- (111)-stacked superlattice of perovskite-structured SrTiO3 and BaZrO3, 3 and 1 cation planes in turn, stress-free, space group P1, pseudocubic axes a ≤ b ≤ c, single domain at 0 K and fixed strain: LDA (remark: the same calculation in r2SCAN+rVV10 missed its lab check; functionals disagree on how polar it is; the cell is polar, so this may be a frozen ferroelectric's response; omits the quantum motion that keeps real SrTiO3 non-polar) dielectric constant perpendicular to the layers from a finite difference between ±1 MV/cm 162, polarization induced by 1 MV/cm (normal to the layers, in the stiffer sense) 12.71 μC/cm², energy density stored at 1 MV/cm (normal to the layers, in the stiffer sense) 6.17 J/cm³, polarization induced by 1 MV/cm (normal to the layers, in the softer sense) 15.89 μC/cm², energy density stored at 1 MV/cm (normal to the layers, in the softer sense) 7.93 J/cm³
- the reaction SiBrI2* → SiBrI* + I* on Si-terminated Mo3Si(110): optB88-vdW//rev-vdW-DF2 (remark: the same calculation in rev-vdW-DF2 missed its lab check) forward activation barrier from the adsorbed reactant 0.18 eV
- non-crystalline InGaZnO4, Zn atom (bonded to 4 O; 3.78 Å from the defect) at interstitial H (charge +1; as a hydroxyl; nearest metals Zn at 2.2 Å, In at 2.6 Å, Ga at 2.7 Å, In at 2.8 Å and Ga at 2.9 Å): HSE06 on r²SCAN geometries (remark: such values missed their lab check; a learned potential made the glass) ⁶⁷Zn quadrupole coupling constant (C_Q) -13.7 MHz
- TiN (Fm-3m), Pt in solid solution, rich limits set by the pure elements or spontaneous vacancies, ignoring other compounds: r²SCAN (remark: this method missed its lab check) Ti-rich equilibrium activation enthalpy of diffusion via V_N, with its most stable site as the zero of energy 3.45 eV, equilibrium E_a for N-vacancy-assisted diffusion from the ground-state site, N-rich 7.56 eV